DFT results

(10-11)-oriented LaRh3B2 surface [P6/mmm], B termination above LaRh2 by r2SCAN meta-GGA => vacuum work function 3.14 eV